initially clean Al(111) with 4.8 O atoms added per nm², recoil ejection of Al from the surface, kick along the outward normal to Al, 8 Al-Al and 2 Al-O bonds to the surface, 0.70 Å below the highest atom, 0.83 nm² cell at 0 K, one trajectory at 6.754 eV recoil; r2SCAN molecular dynamics; surface-normal KE of Al (t = 7.85 fs) 6.33 eV; surface-normal KE of Al (t = 15.95 fs) 5.93 eV; surface-normal KE of Al (t = 22.92 fs) 5.38 eV; surface-normal KE of Al (t = 31.96 fs) 4.34 eV; surface-normal KE of Al (t = 42.26 fs) 3.21 eV; surface-normal KE of Al (t = 52.21 fs) 2.36 eV